Calculations on gaseous ZrF4(AsH3) (name: (arsine)tetrafluorozirconium) with binary-encounter-Bethe (BEB) theory on Hartree-Fock orbitals with an ωB97M-V threshold (remark: not checked against measurements; Hartree-Fock's electronic state may differ from DFT's) yield a Maxwellian-averaged ionization rate coefficient at an electron temperature of 2 eV of 7.9e-17 m³/s, a Maxwellian-averaged ionization rate coefficient at an electron temperature of 3 eV of 9e-16 m³/s, a Maxwellian-averaged ionization rate coefficient at an electron temperature of 5 eV of 8.1e-15 m³/s and a Maxwellian-averaged ionization rate coefficient at an electron temperature of 10 eV of 5.5e-14 m³/s.
Calculations on gaseous MnCl(CO)2 (name: dicarbonylchloromanganese) with binary-encounter-Bethe (BEB) theory on Hartree-Fock orbitals with an ωB97M-V threshold (remark: not checked against measurements; Hartree-Fock's electronic state may differ from DFT's) yield a Maxwellian-averaged ionization rate coefficient at an electron temperature of 2 eV of 4e-16 m³/s, a Maxwellian-averaged ionization rate coefficient at an electron temperature of 3 eV of 2.5e-15 m³/s, a Maxwellian-averaged ionization rate coefficient at an electron temperature of 5 eV of 1.4e-14 m³/s and a Maxwellian-averaged ionization rate coefficient at an electron temperature of 10 eV of 7.1e-14 m³/s.
With binary-encounter-Bethe (BEB) theory on Hartree-Fock orbitals with an ωB97M-V threshold, we obtain for gaseous HfCl3(NHtBu) (name: (tert-butylamido)trichlorohafnium) (remark: not checked against measurements; Hartree-Fock's electronic state may differ from DFT's) a Maxwellian-averaged ionization rate coefficient at an electron temperature of 2 eV of 3.6e-16 m³/s, a Maxwellian-averaged ionization rate coefficient at an electron temperature of 3 eV of 3.6e-15 m³/s, a Maxwellian-averaged ionization rate coefficient at an electron temperature of 5 eV of 2.7e-14 m³/s and a Maxwellian-averaged ionization rate coefficient at an electron temperature of 10 eV of 1.6e-13 m³/s.
With binary-encounter-Bethe (BEB) theory on Hartree-Fock orbitals with an ωB97M-V threshold, we obtain for gaseous Pt(OH) (name: hydroxoplatinum) (remark: not checked against measurements; Hartree-Fock's electronic state may differ from DFT's) a Maxwellian-averaged ionization rate coefficient at an electron temperature of 2 eV of 2.4e-16 m³/s, a Maxwellian-averaged ionization rate coefficient at an electron temperature of 3 eV of 1.9e-15 m³/s, a Maxwellian-averaged ionization rate coefficient at an electron temperature of 5 eV of 1.2e-14 m³/s and a Maxwellian-averaged ionization rate coefficient at an electron temperature of 10 eV of 5.8e-14 m³/s.
Calculations on gaseous CF3CF2CH3 (name: 1,1,1,2,2-pentafluoropropane) with binary-encounter-Bethe (BEB) theory on Hartree-Fock orbitals with an ωB97M-V threshold (remark: not checked against measurements; its ionization threshold is unsure) yield a Maxwellian-averaged ionization rate coefficient at an electron temperature of 2 eV of 2e-17 m³/s, a Maxwellian-averaged ionization rate coefficient at an electron temperature of 3 eV of 3.3e-16 m³/s, a Maxwellian-averaged ionization rate coefficient at an electron temperature of 5 eV of 4e-15 m³/s and a Maxwellian-averaged ionization rate coefficient at an electron temperature of 10 eV of 3.6e-14 m³/s.
Calculations on gaseous Ga(OMe)2 (name: dimethoxogallium) with binary-encounter-Bethe (BEB) theory on Hartree-Fock orbitals with an ωB97M-V threshold (remark: not checked against measurements) yield a Maxwellian-averaged ionization rate coefficient at an electron temperature of 2 eV of 2.6e-16 m³/s, a Maxwellian-averaged ionization rate coefficient at an electron temperature of 3 eV of 2e-15 m³/s, a Maxwellian-averaged ionization rate coefficient at an electron temperature of 5 eV of 1.3e-14 m³/s and a Maxwellian-averaged ionization rate coefficient at an electron temperature of 10 eV of 7e-14 m³/s.
With binary-encounter-Bethe (BEB) theory on Hartree-Fock orbitals with an ωB97M-V threshold, we obtain for gaseous GeH3(OiPr) (name: isopropoxygermane) (remark: not checked against measurements) a Maxwellian-averaged ionization rate coefficient at an electron temperature of 2 eV of 2.1e-16 m³/s, a Maxwellian-averaged ionization rate coefficient at an electron temperature of 3 eV of 2e-15 m³/s, a Maxwellian-averaged ionization rate coefficient at an electron temperature of 5 eV of 1.5e-14 m³/s and a Maxwellian-averaged ionization rate coefficient at an electron temperature of 10 eV of 8.7e-14 m³/s.
With binary-encounter-Bethe (BEB) theory on Hartree-Fock orbitals with an ωB97M-V threshold, we obtain for gaseous TaCl4(acac) (name: (acetylacetonato)tetrachlorotantalum) (remark: not checked against measurements; Hartree-Fock's electronic state may differ from DFT's) a Maxwellian-averaged ionization rate coefficient at an electron temperature of 2 eV of 4.3e-16 m³/s, a Maxwellian-averaged ionization rate coefficient at an electron temperature of 3 eV of 4.1e-15 m³/s, a Maxwellian-averaged ionization rate coefficient at an electron temperature of 5 eV of 3.1e-14 m³/s and a Maxwellian-averaged ionization rate coefficient at an electron temperature of 10 eV of 1.8e-13 m³/s.
Calculations on gaseous B(NCO)3 (name: tris(isocyanato)borane) with binary-encounter-Bethe (BEB) theory on Hartree-Fock orbitals with an ωB97M-V threshold (remark: not checked against measurements) yield a Maxwellian-averaged ionization rate coefficient at an electron temperature of 2 eV of 1.1e-16 m³/s, a Maxwellian-averaged ionization rate coefficient at an electron temperature of 3 eV of 1.2e-15 m³/s, a Maxwellian-averaged ionization rate coefficient at an electron temperature of 5 eV of 9.8e-15 m³/s and a Maxwellian-averaged ionization rate coefficient at an electron temperature of 10 eV of 6.5e-14 m³/s.
Calculations on gaseous Cu(OH) (name: hydroxocopper) with binary-encounter-Bethe (BEB) theory on Hartree-Fock orbitals with an ωB97M-V threshold (remark: not checked against measurements; Hartree-Fock's electronic state may differ from DFT's) yield a Maxwellian-averaged ionization rate coefficient at an electron temperature of 2 eV of 1.4e-16 m³/s, a Maxwellian-averaged ionization rate coefficient at an electron temperature of 3 eV of 1.1e-15 m³/s, a Maxwellian-averaged ionization rate coefficient at an electron temperature of 5 eV of 6.6e-15 m³/s and a Maxwellian-averaged ionization rate coefficient at an electron temperature of 10 eV of 3.3e-14 m³/s.
With binary-encounter-Bethe (BEB) theory on Hartree-Fock orbitals with an ωB97M-V threshold, we obtain for gaseous Ru(allyl)2(CO) (name: bis(allyl)(carbonyl)ruthenium) (remark: not checked against measurements; Hartree-Fock's electronic state may differ from DFT's) a Maxwellian-averaged ionization rate coefficient at an electron temperature of 2 eV of 8.2e-16 m³/s, a Maxwellian-averaged ionization rate coefficient at an electron temperature of 3 eV of 5.3e-15 m³/s, a Maxwellian-averaged ionization rate coefficient at an electron temperature of 5 eV of 3e-14 m³/s and a Maxwellian-averaged ionization rate coefficient at an electron temperature of 10 eV of 1.5e-13 m³/s.
With binary-encounter-Bethe (BEB) theory on Hartree-Fock orbitals with an ωB97M-V threshold, we obtain for gaseous YMe2 (name: dimethylyttrium) (remark: not checked against measurements; Hartree-Fock's electronic state may differ from DFT's) a Maxwellian-averaged ionization rate coefficient at an electron temperature of 2 eV of 2.4e-15 m³/s, a Maxwellian-averaged ionization rate coefficient at an electron temperature of 3 eV of 9.4e-15 m³/s, a Maxwellian-averaged ionization rate coefficient at an electron temperature of 5 eV of 3.5e-14 m³/s and a Maxwellian-averaged ionization rate coefficient at an electron temperature of 10 eV of 1.2e-13 m³/s.
With binary-encounter-Bethe (BEB) theory on Hartree-Fock orbitals with an ωB97M-V threshold, we obtain for gaseous Al(O)Me (name: methyloxoaluminium) (remark: not checked against measurements) a Maxwellian-averaged ionization rate coefficient at an electron temperature of 2 eV of 2.9e-16 m³/s, a Maxwellian-averaged ionization rate coefficient at an electron temperature of 3 eV of 2.1e-15 m³/s, a Maxwellian-averaged ionization rate coefficient at an electron temperature of 5 eV of 1.2e-14 m³/s and a Maxwellian-averaged ionization rate coefficient at an electron temperature of 10 eV of 5.8e-14 m³/s.
With binary-encounter-Bethe (BEB) theory on Hartree-Fock orbitals with an ωB97M-V threshold, we obtain for gaseous Ru(EtCp)Me (name: (ethylcyclopentadienyl)(methyl)ruthenium) (remark: not checked against measurements; Hartree-Fock's electronic state may differ from DFT's) a Maxwellian-averaged ionization rate coefficient at an electron temperature of 2 eV of 1.3e-15 m³/s, a Maxwellian-averaged ionization rate coefficient at an electron temperature of 3 eV of 7.5e-15 m³/s, a Maxwellian-averaged ionization rate coefficient at an electron temperature of 5 eV of 4e-14 m³/s and a Maxwellian-averaged ionization rate coefficient at an electron temperature of 10 eV of 1.8e-13 m³/s.
Calculations on gaseous PMe (name: methylphosphorus) with binary-encounter-Bethe (BEB) theory on Hartree-Fock orbitals with an ωB97M-V threshold (remark: not checked against measurements) yield a Maxwellian-averaged ionization rate coefficient at an electron temperature of 2 eV of 4e-16 m³/s, a Maxwellian-averaged ionization rate coefficient at an electron temperature of 3 eV of 2.5e-15 m³/s, a Maxwellian-averaged ionization rate coefficient at an electron temperature of 5 eV of 1.3e-14 m³/s and a Maxwellian-averaged ionization rate coefficient at an electron temperature of 10 eV of 5.8e-14 m³/s.
Calculations on gaseous MoCl5(NCO) (name: pentachloro(isocyanato)molybdenum) with binary-encounter-Bethe (BEB) theory on Hartree-Fock orbitals with an ωB97M-V threshold (remark: not checked against measurements; Hartree-Fock's electronic state may differ from DFT's) yield a Maxwellian-averaged ionization rate coefficient at an electron temperature of 2 eV of 3e-16 m³/s, a Maxwellian-averaged ionization rate coefficient at an electron temperature of 3 eV of 3.1e-15 m³/s, a Maxwellian-averaged ionization rate coefficient at an electron temperature of 5 eV of 2.4e-14 m³/s and a Maxwellian-averaged ionization rate coefficient at an electron temperature of 10 eV of 1.4e-13 m³/s.
Calculations on gaseous Mg(NH2)(NEtMe) (name: amido(ethylmethylamido)magnesium) with binary-encounter-Bethe (BEB) theory on Hartree-Fock orbitals with an ωB97M-V threshold (remark: not checked against measurements) yield a Maxwellian-averaged ionization rate coefficient at an electron temperature of 2 eV of 8.6e-16 m³/s, a Maxwellian-averaged ionization rate coefficient at an electron temperature of 3 eV of 4.9e-15 m³/s, a Maxwellian-averaged ionization rate coefficient at an electron temperature of 5 eV of 2.6e-14 m³/s and a Maxwellian-averaged ionization rate coefficient at an electron temperature of 10 eV of 1.2e-13 m³/s.
Calculations on gaseous AsHPh (name: hydrido(phenyl)arsenic) with binary-encounter-Bethe (BEB) theory on Hartree-Fock orbitals with an ωB97M-V threshold (remark: not checked against measurements) yield a Maxwellian-averaged ionization rate coefficient at an electron temperature of 2 eV of 7.4e-16 m³/s, a Maxwellian-averaged ionization rate coefficient at an electron temperature of 3 eV of 4.8e-15 m³/s, a Maxwellian-averaged ionization rate coefficient at an electron temperature of 5 eV of 2.7e-14 m³/s and a Maxwellian-averaged ionization rate coefficient at an electron temperature of 10 eV of 1.2e-13 m³/s.
With binary-encounter-Bethe (BEB) theory on Hartree-Fock orbitals with an ωB97M-V threshold, we obtain for gaseous Si(OMe) (name: methoxosilicon) (remark: not checked against measurements) a Maxwellian-averaged ionization rate coefficient at an electron temperature of 2 eV of 1.1e-15 m³/s, a Maxwellian-averaged ionization rate coefficient at an electron temperature of 3 eV of 4.6e-15 m³/s, a Maxwellian-averaged ionization rate coefficient at an electron temperature of 5 eV of 1.8e-14 m³/s and a Maxwellian-averaged ionization rate coefficient at an electron temperature of 10 eV of 7e-14 m³/s.
Calculations on gaseous W(CO)5(N2) (name: pentacarbonyl(dinitrogen)tungsten) with binary-encounter-Bethe (BEB) theory on Hartree-Fock orbitals with an ωB97M-V threshold (remark: not checked against measurements; its ionization threshold is unsure; Hartree-Fock's electronic state may differ from DFT's) yield a Maxwellian-averaged ionization rate coefficient at an electron temperature of 2 eV of 1.1e-15 m³/s, a Maxwellian-averaged ionization rate coefficient at an electron temperature of 3 eV of 5.7e-15 m³/s, a Maxwellian-averaged ionization rate coefficient at an electron temperature of 5 eV of 2.8e-14 m³/s and a Maxwellian-averaged ionization rate coefficient at an electron temperature of 10 eV of 1.3e-13 m³/s.
With binary-encounter-Bethe (BEB) theory on Hartree-Fock orbitals with an ωB97M-V threshold, we obtain for gaseous TiCp(NH2)2 (name: diamido(cyclopentadienyl)titanium) (remark: not checked against measurements; Hartree-Fock's electronic state may differ from DFT's) a Maxwellian-averaged ionization rate coefficient at an electron temperature of 2 eV of 2.4e-15 m³/s, a Maxwellian-averaged ionization rate coefficient at an electron temperature of 3 eV of 1.1e-14 m³/s, a Maxwellian-averaged ionization rate coefficient at an electron temperature of 5 eV of 4.5e-14 m³/s and a Maxwellian-averaged ionization rate coefficient at an electron temperature of 10 eV of 1.8e-13 m³/s.
With binary-encounter-Bethe (BEB) theory on Hartree-Fock orbitals with an ωB97M-V threshold, we obtain for gaseous AlCpCl2 (name: dichloro(cyclopentadienyl)aluminium) (remark: not checked against measurements) a Maxwellian-averaged ionization rate coefficient at an electron temperature of 2 eV of 4.5e-16 m³/s, a Maxwellian-averaged ionization rate coefficient at an electron temperature of 3 eV of 3.7e-15 m³/s, a Maxwellian-averaged ionization rate coefficient at an electron temperature of 5 eV of 2.5e-14 m³/s and a Maxwellian-averaged ionization rate coefficient at an electron temperature of 10 eV of 1.3e-13 m³/s.
Calculations on gaseous MoO2I2 (name: diiododioxomolybdenum) with binary-encounter-Bethe (BEB) theory on Hartree-Fock orbitals with an ωB97M-V threshold (remark: not checked against measurements; Hartree-Fock's electronic state may differ from DFT's) yield a Maxwellian-averaged ionization rate coefficient at an electron temperature of 2 eV of 4.3e-16 m³/s, a Maxwellian-averaged ionization rate coefficient at an electron temperature of 3 eV of 3.6e-15 m³/s, a Maxwellian-averaged ionization rate coefficient at an electron temperature of 5 eV of 2.3e-14 m³/s and a Maxwellian-averaged ionization rate coefficient at an electron temperature of 10 eV of 1.1e-13 m³/s.
Calculations on gaseous Ga(C5Me5)Me2 (name: dimethyl(pentamethylcyclopentadienyl)gallium) with binary-encounter-Bethe (BEB) theory on Hartree-Fock orbitals with an ωB97M-V threshold (remark: not checked against measurements) yield a Maxwellian-averaged ionization rate coefficient at an electron temperature of 2 eV of 1.7e-15 m³/s, a Maxwellian-averaged ionization rate coefficient at an electron temperature of 3 eV of 9.5e-15 m³/s, a Maxwellian-averaged ionization rate coefficient at an electron temperature of 5 eV of 5e-14 m³/s and a Maxwellian-averaged ionization rate coefficient at an electron temperature of 10 eV of 2.4e-13 m³/s.